Computed values

We ran HSE06 on Cl on the C site paired with As on the Si site in 4H-SiC (#186) (hh configuration (C at an h site, Si at an h site), magnetic moment 1 μB in charge state +1 and 0 μB in charge state 0) (remark: depends on the cell's size; such values missed their lab check) and found that its emission width at 0 K (hole capture at charge 0) is 0.47 eV.